Simulation summary

O at the Σ17 (530)[001] symmetric tilt grain boundary in bcc Mo (one solute atom per 0.87 nm²) was studied in DFT-r2SCAN (remark: only its sign was checked against measurements), where its Rice-Wang strengthening energy per solute atom (positive = strengthening, negative = embrittling), solute left at its as-cleaved site equals -2.01 eV and its Δ(2γ_int), solute left at its as-cleaved site equals -0.37 J/m^2.

Ag at the Σ3 (112)[1-10] symmetric tilt grain boundary in fcc Cu (one solute atom per 0.63 nm²) was studied in DFT-PBEsol (remark: only its sign in r2SCAN was checked against measurements), where its Δ(2γ_int) per solute atom in the Rice-Wang model, solute at its most stable site on either fracture surface (negative = embrittling) equals -0.45 eV.

K at the Σ7 symmetric tilt GB with (321) boundary plane and [$\bar{1}$11] rotation axis in fcc Au (one impurity atom per 0.95 nm²) was studied in RPBE (remark: only its sign in r2SCAN was checked against measurements), where its Rice-Wang strengthening energy per solute atom (positive = strengthening, negative = embrittling), solute left at its as-cleaved site equals -1.31 eV.

substitutional Cl on Co sites at the CoSi(001)/TiN(111) interface (B20 CoSi, Ti-terminated TiN) (area per solute 1.15 nm², supercell with 6:15 surface cells, rotation angle 0°, in-plane strains in TiN of 1.5% and -2.4%) was studied in DFT-r2SCAN (remark: this method missed its lab check; an idealized interface, with no sites tried inside the TiN; the host has moments that may be an artifact; the interface was relaxed in a higher electronic state; the conductor would break within itself first), where its Rice-Wang ΔW$_{sep}$ per solute, solute retained on the cleaved CoSi surface (< 0 embrittling) equals -3.83 eV and its areal change in work of separation caused by the solute (negative if embrittling), solute on the CoSi fracture surface equals -0.53 J/m^2.

Within DFT-r2SCAN, N segregated at the Σ9 (221)[1$\bar{1}$0] symmetric tilt grain boundary in fcc Rh (one impurity atom per 0.87 nm²) (remark: only its sign was checked against measurements; the host has moments that may be an artifact) is found to have a Rice-Wang strengthening energy per solute atom (positive = strengthening, negative = embrittling), solute left at its as-cleaved site of -1.00 eV and a Δ(2γ_int), solute left at its as-cleaved site of -0.18 J/m^2.

Within DFT-PBEsol, interstitial C at the coincidence interface of Si-terminated NiSi2(111) with Ti-terminated TiN(111) (area per solute 0.88 nm², supercell with 7:12 surface cells, rotation angle 10.9°, in-plane strains in TiN of -2.8% and -2.8%) (remark: the same calculation in r2SCAN missed its lab check; an idealized interface, with no sites tried inside the TiN; the conductor would break within itself first) is found to have a Rice-Wang ΔW$_{sep}$ per solute, solute retained on the cleaved TiN surface (< 0 embrittling) of -0.90 eV.

N segregated to the coincidence interface between Ir(111) and TiN(001) (area per solute 1.02 nm², supercell with 16:11 surface cells, rotation angle 4.3°, in-plane strains in TiN of 3.6% and 0.3%) was studied in RPBE (remark: the same calculation in r2SCAN missed its lab check; an idealized interface, with no sites tried inside the TiN), where its Rice-Wang ΔW$_{sep}$ per solute, solute retained on the cleaved TiN surface (< 0 embrittling) equals -0.04 eV.

H solute at the fcc Ir Σ5 (001) twist grain boundary (one impurity atom per 0.74 nm²) was studied in DFT-r2SCAN (remark: only its sign was checked against measurements), where its Δ(2γ_int) per solute atom in the Rice-Wang model, solute at its most stable site on either fracture surface (negative = embrittling) equals -1.09 eV and its ΔW$_{sep}$ (solute at its lowest-energy fracture-surface site) equals -0.24 J/m^2.